{"formula": "trigonal silver nickel germanide (Ag2NiGe)", "sg": "#156", "case": "under 5 GPa", "xc": "DFT-PBE", "remark": "doubtful: the k-mesh, or the interpolation on it, may be too coarse", "DOS within ~0.2 eV of E_F [states/eV per atom]": 0.342, "mean Fermi speed [10⁵ m/s]": 5.928}
{"formula": "orthorhombic intermetallic MnFe3Pt2Pd2", "sg": "#47", "case": "uniaxially strained by +2.4% along [100]", "xc": "DFT (LDA)", "DOS within ~0.2 eV of E_F [states/eV per atom]": 1.269, "spin polarisation near the Fermi level [%]": -31.10, "maximum site-projected spin moment [Bohr magnetons]": 3.022}
{"formula": "trigonal intermetallic InGa2Bi3", "sg": "#156", "xc": "DFT-r2SCAN", "DOS within ~0.2 eV of E_F [states/eV per atom]": 0.080}
{"formula": "trigonal intermetallic Ni2In3", "sg": "#164", "xc": "DFT-PBE", "DOS within ~0.2 eV of E_F [states/eV per atom]": 0.356}